Formula & Space group & Functional & Bulk/shear modulus ratio & Longitudinal sound velocity [km s⁻¹] & v$_{t}$ [km s⁻¹] & Mean acoustic wave velocity [km s⁻¹] & Debye characteristic temperature [K] & Minimum lattice contribution to the thermal conductivity [W/(m K)] \\
\hline
AgCuFeO$_{4}$ & C2/m, monoclinic & r2SCAN+U & 4.62 & 4.98 & 2.04 & 2.31 & 303 & 0.98 \\